DFT results

- Zn2Pb2Bi3As (zinc lead bismuth arsenide) (C2): PET-OMAD-S (machine-learned potential) formation energy 0.1 eV per atom